Ca5B3O9F [Cm, No. 8], r2SCAN-optimized structure; HSE06 with spin-orbit coupling; computed minimum vertical gap between the valence and conduction bands: 6.04 eV
InBr3 [C2/m]; r2SCAN+rVV10; computed minimum vertical gap between the valence and conduction bands: 3.12 eV
orthorhombic perovskite AlScO3; HSE06+D3; computed minimum vertical gap between the valence and conduction bands: 6.86 eV
cristobalite-type BPO4 [I-4]; r2SCAN0; computed minimum vertical gap between the valence and conduction bands: 11.04 eV